Computed values

Task: estimate the rev-vdW-DF2 result for solid C12H37B2N5Si2 (SMILES CN(C)B(N[Si](C)(C)C)N(B(N(C)C)N(C)C)[Si](C)(C)C) (molecular crystal, sp. gr. P21/c, Z(primitive) = 4).
Answer: ρ 1.079 g/cm³, lattice repeat distance along the unique axis 11.670 Å and lowest optic mode frequency at the Brillouin-zone centre 26 cm-1

Task: estimate the r²SCAN result for an O atom (bonded to 1 In and 2 Ga; 3.60 Å from the defect) at interstitial H (charge -1; as a hydroxyl; nearest metals Ga at 2.6 Å, In at 2.7 Å, Ga at 2.8 Å, Ga at 3.1 Å and Ga at 3.2 Å) in In-Ga-O in the amorphous phase (In:Ga at. ratio 1:5) (remark: not checked against measurements; a learned potential made the glass; metals trap two of the electrons, and in HSE06 such forms are almost never as stable as charge +1; includes a lasting rearrangement of the glass; without the cell's charged background, about 0.2 eV higher per unit of positive charge; with the core hole its sign may differ).
Answer: O 1s XPS binding energy shift (initial-state approximation) referenced to the mean of all O sites in the defect-free film -0.23 eV and initial-state O 1s core-level binding energy shift relative to the same atom in the defect-free structure 0.14 eV

Q: What does RPBE//r2SCAN+rVV10 give for the etch step (*Si)SiH3 + *Ge-H → *Si-*Ge + SiH4(g) (SiH4 leaving, with a neighbour's H; once the site has reacted with 2 H2) on Si0.5Ge0.5(100)-(2×1), with one H on each dimer atom (at the Si that starts bonded to H at 1.48, H at 1.49, H at 1.49 and Si at 2.35 Å, whose 2.35 Å bond breaks, 1.22 nm² cell) (remark: r2SCAN+rVV10 missed its lab check on barriers; a lower path may exist; may include the relief of strain in an etched pit; one random arrangement of the alloy)?
A: The E(TS) − E(adsorbed products) is 0.30 eV.

Q: What does r²SCAN give for an O atom (bonded to 2 In and 2 Zn; 2.29 Å from the defect) at an O vacancy holding one H (charge +1; as H on metal; the missing O was bonded to 5 Zn; nearest metals Zn at 1.9 Å, Zn at 2.0 Å, Zn at 2.1 Å, Zn at 2.4 Å and Zn at 2.5 Å) in In-Zn-O in the amorphous phase (In:Zn at. ratio 1:2) (remark: not checked against measurements; a learned potential made the glass; without the cell's charged background, about 0.2 eV higher per unit of positive charge; with the core hole its sign may differ)?
A: The O 1s XPS binding energy shift (initial-state approximation) referenced to the mean of all O sites in the defect-free film is 0.22 eV and the initial-state O 1s core-level binding energy shift relative to the same atom in the defect-free structure is 0.34 eV.